First-principles data

With HSE, we obtain for 10H-zinc sulfide a theoretical electronic band gap of 3.29 eV. Measurements on ZnS (phase not stated) find a band gap of 3.54 eV (bulk).
Calculations on Al2SrTe4 (P4/nbm, tetragonal) with HSE yield a theoretical electronic band gap of 2.16 eV.